## monoclinic ZnCd₃Te₂Se₂ (Pm, No. 6), -0.75% equibiaxial strain in (001)
DFT (PBEsol) results
maximum first-shell bond length around selenium: 2.654 Å
strain perpendicular to the (001) plane: 0.753 %

## trigonal LaKH₂ (P3̄m1, No. 164)
r2SCAN meta-GGA results
E_f: -0.25 eV per atom

## trigonal Ga₆PAs₅ (P3m1, No. 156), +1.2% equibiaxial strain in (101̄0)
r2SCAN meta-GGA results
electron effective mass m*: 0.06 m0

## orthorhombic Cd₂SSe (I2₁2₁2₁, No. 24), +2% (001) biaxial strain, out-of-plane dimension fixed
DFT (PBEsol) results
electron effective mass m*: 0.07 m0